First-principles data

Task: estimate the rev-vdW-DF2 result for the band of the antisymmetric N-H stretch of weakly hydrogen-bonded NH2 bonded to N (one mode per cell) at the reacting site after the step O-MoCl4* + N2H4 → O-MoCl3(NHNH2)* + HCl (earlier: MoCl5 binds at O-H and loses Cl as HCl) on α-cristobalite SiO2(101) with 4.9 single silanols per nm² (1.6 nm² cell) (remark: not checked against measurements; the product may have lower forms).
Answer: integrated IR absorption intensity per cell, polarised along the surface normal 1.0 km/mol